Pb solute atom at the [001] symmetric tilt Σ5 (310) grain boundary in face-centred cubic Au, substituting for Au 1.4 Å from the boundary plane, one solute atom per 0.54 nm² | r2SCAN (remark: this method missed its lab check) | impurity segregation energy with respect to the substitutional position in bulk Au (negative = attractive): -0.95 eV